compound  case  theory  remark  result
pristine W(110)  reaction Mo(PhEt)2 → C16H19Mo* + H* (by C-H scission; Mo(PhEt)2 = bis(ethylbenzene)molybdenum) at a full inhibitor layer of butanethiol (bound by BuSH → C4H9* + S* + ½ H2; 2.7 per nm²), less one molecule per cell,, 1.48 nm² periodic slab model  r²SCAN+rVV10  -  reacting C···H separation at the transition state 1.41 angstrom; reacting H···W separation at the transition state 1.88 angstrom; reacting C···W separation at the transition state 2.31 angstrom
pristine Ru(0001)  reaction Ru(dmbd)(CO)3 → C9H9O3Ru* + H* (by C-H scission; Ru(dmbd)(CO)3 = tricarbonyl(2,3-dimethylbutadiene)ruthenium) at a full inhibitor layer of trimethoxy(propyl)silane (bound by Si(nPr)(OMe)3 → SiC6H15O3* + ½ H2; 1.9 per nm²), 1.57 nm² periodic slab model  r²SCAN+rVV10  an unconfirmed saddle; the inhibitors move aside, over an unknown barrier  reacting C···H separation at the transition state 1.56 angstrom; reacting H···Ru separation at the transition state 1.69 angstrom; reacting C···Ru separation at the transition state 2.34 angstrom